With ωB97M-V//r2SCAN+rVV10, we obtain for the reaction [C2H3O2]* + HfCl4 → Cl* + [C2H3O2]HfCl3 at a full inhibitor layer of acetic acid (bound by AcOH + OH* → C2H3O2* + H2O; 0.7 per nm²) on SiOCH model surface of methylated a-SiO2 (2.8 Si-CH3/nm², 1.4 OH/nm²) (A = 1.45 nm² per cell) (remark: not checked against measurements; one patch of a glass that a learned potential made; the slab may have a lower form) an apparent barrier (transition state vs. separated reactants) of 0.17 eV, an activation barrier from the adsorbed state of 1.23 eV, a ΔE, separated reactants → adsorbed products of -0.57 eV and an energy of the separated products relative to the separated reactants of 0.05 eV. With rev-vdW-DF2//r2SCAN+rVV10, we obtain for the reaction GaMe3 → GaMe2* + Me* (GaMe3 = trimethylgallium) at a full inhibitor layer of aniline (bound by aniline → C6H6N* + ½ H2; 2.6 per nm²), less one molecule per cell, on clean (110) surface of molybdenum (A = 1.54 nm² per cell) (remark: not checked against measurements; from a constrained structure, not a true saddle) an apparent barrier (transition state vs. separated reactants) of -1.69 eV.